With r²SCAN ΔSCF on r²SCAN+rVV10 geometries, we obtain for a C atom (bonded to 3 H and C; one of 2 alike) of intact adsorbed AlMe2(OiPr) on bare monoclinic HfO2(001) (coverage 0.95 per nm²) (remark: its lab check passed, but had no case like this; the surface is metastable, as it has a lower form; at best metastable, as a reacted form is lower; a bond of the surface opens) a C 1s BE (vs. E_vac of the adsorbate-free surface, one-point calibration to experiment) of 290.11 eV. Calculations on an O atom (bonded to 3 In and 1 Ga at 1.95 to 2.24 Å) in amorphous indium gallium oxide with an atomic In:Ga ratio of 1:2 (defect-free, melt-quenched sample 3) with r2SCAN (remark: such values missed their lab check; a learned potential made the glass; the sign means little, as η is near 1) yield an oxygen-17 quadrupolar coupling C_Q of 1.21 MHz and an EFG asymmetry parameter η of 0.97. Calculations on an O atom (bonded to 2 In and 1 Ga; 2.77 Å from the defect) at an O vacancy holding one H (charge +1; as H on metal; the missing O was bonded to 3 In and 1 Ga; nearest metals In at 2.2 Å, In at 2.2 Å, In at 2.2 Å, Ga at 2.3 Å and Ga at 4.0 Å) in amorphous indium gallium oxide with an atomic In:Ga ratio of 2:1 with r2SCAN (remark: not checked against measurements; a learned potential made the glass; without the cell's charged background, about 0.2 eV higher per unit of positive charge; with the core hole its sign may differ) yield an O 1s XPS binding energy shift (initial-state approximation) referenced to the mean of all O sites in the defect-free film of -0.15 eV and an initial-state oxygen 1s core-electron binding energy minus that of the same atom without the defect of 0.30 eV. Calculations on a 2-atom Ti cluster on bare Ge(100), with buckled dimers (p(2×2)) (lowest form found, including any reaction with the surface) with HSE06+D3(BJ)//r²SCAN+rVV10 (remark: the same calculation in r2SCAN+rVV10 missed its lab check; an atom lies within the surface; includes the cost of raising sunken adatoms to the surface; it reacts with the surface, and a lower structure may well be missing; the program warned about an electronic state) yield an island binding energy per atom with respect to well-separated adatoms (> 0 if bound) of -0.48 eV. With r²SCAN with HSE06 band edges, we obtain for Pd on Ga's site in GaAl7N8 (Cm) (an ordered alloy, in the growth that favours it most, with chemical potentials relative to the elements of -1.05 eV for Pd and -0.27 eV for Ga) (remark: not checked against measurements) a formation energy at the VBM for charge state +2 of 4.38 eV, a formation energy at the VBM for charge state +1 of 4.87 eV, a formation energy at the VBM for charge state 0 of 6.21 eV, a formation energy at the VBM for charge state -1 of 8.97 eV, a formation energy at the VBM for charge state -2 of 12.68 eV and a formation energy with the Fermi level at midgap of 6.21 eV. Calculations on Be on Ga's site next to a vacancy of O in beta-Ga2O3 (C2/m) (on the Ga site with 4 O neighbours at a mean 1.84 Å and the O site with 3 Ga neighbours at a mean 1.91 Å, net spin 1 μB at charge 0 and 0 μB at charge -1, in a metastable form at charge -1) with HISS + one-dimensional multiphonon theory with HSE06 coupling (remark: one charge is never the lowest (negative U); the host also self-traps holes; other routes probably dominate; such values missed their lab check badly, and real capture can be far faster) yield a σp (direct multiphonon, 300 K, q = -1) of 5.8e-24 cm². Calculations on transition state 3 in the aqueous-phase In–P scission of the InP model cluster In(OH)2(H2O)-PH2 by HF (2 further explicit waters, etchant at 1 mol/L, a path on which the metal first binds the new group; at this point: In-P breaks) with B3LYP-D4/C-PCM yield a r(In–P_leaving) of 3.517 Å and an imaginary frequency (absolute value) of 46 cm^-1. With HSE06, we obtain for titanium-site aluminum adjacent to the hydrogen interstitial in rutile titanium dioxide (charge +1, spin 1/2, about C1 symmetry, nucleus: O with 1 Al at 1.94 Å and 2 Ti at 2.14 to 2.16 Å, with the most spin) a local p-channel spin population (PAW-sphere projection) of 0.701 electrons.